reaction CO* → C* + O* on Al/Ni-terminated NiAl(110) precovered with 8.5 CO per nm², slab area 0.94 × 10⁻¹⁴ cm² per cell by optB88-vdW//rev-vdW-DF2 (remark: the same calculation in rev-vdW-DF2 missed its lab check on clean surfaces' barriers; the barrier may be too high, as the path starts above the reactants' lowest state; the saddle has no imaginary mode on a rigid slab; the surface itself rearranges; the saddle is mainly another motion than the bond's breaking) → transition-state energy relative to the adsorbed reactant 1.73 eV, saddle-point energy with respect to the gaseous reactant 1.35 eV, ΔEa,app (covered − clean), with gas-phase reference states 1.05 eV
COOH* → CO* + OH* on the Ni/Si-terminated NiSi(010) surface (b < a < c) by RPBE//rev-vdW-DF2 (remark: the saddle is mainly another motion than the bond's breaking) → transition-state energy relative to the adsorbed reactant 0.47 eV
the reaction HCO* → CO* + H* on Sc/Si-terminated ScSi(010) (axes c < a < b) by optB88-vdW//rev-vdW-DF2 (remark: the same calculation in rev-vdW-DF2 missed its lab check; the program warned about an electronic state) → transition-state energy relative to the adsorbed reactant 0.67 eV
CH2CH(CH2)O* dissociation to CH2CH(CH)O* + H* at the (211) surface of rhodium by rev-vdW-DF2 (remark: this method missed its lab check) → transition-state energy relative to the adsorbed reactant 0.31 eV
*Si2H6 → *SiH3SiH2 + *H on Mo(110) predosed with oxygen to 10.7 atoms nm⁻², slab area 1.12 × 10⁻¹⁴ cm² per cell by optB88-vdW//rev-vdW-DF2 (remark: the same calculation in rev-vdW-DF2 missed its lab check on clean surfaces' barriers; the layer rearranges into a higher form than its reference, and a lower one may exist; an adsorbate has partly split; an adsorbed state may be short-lived; it may split as it lands; the layer has a lower arrangement that the search missed; the barrier may be too low, as DFT didn't follow the whole path) → transition-state energy relative to the adsorbed reactant 0.33 eV
cleavage of hydrogen from surface-bound CH3CH, with CH2CH and H both staying adsorbed, on CoSi2(111) terminated by silicon by optB88-vdW//rev-vdW-DF2 (remark: the same calculation in rev-vdW-DF2 missed its lab check) → transition-state energy relative to the adsorbed reactant 1.16 eV
reaction NH3* → NH2* + H* on Ru(0001) precovered with 0.6 cymene per nm², 1.59 nm² cell, cymene: p-cymene by optB88-vdW//rev-vdW-DF2 (remark: the same calculation in rev-vdW-DF2 missed its lab check on clean surfaces' barriers) → transition-state energy relative to the adsorbed reactant 1.30 eV, reverse activation energy relative to the separately adsorbed products 1.46 eV
reaction Ir(C2H4)(Cp)* → Ir(Cp)* + C2H4* on Ir(111) by rev-vdW-DF2 (remark: this method missed its lab check; the barrier may be far too high, as the path may not begin at the reactant's lowest pose) → transition-state energy relative to the adsorbed reactant 1.02 eV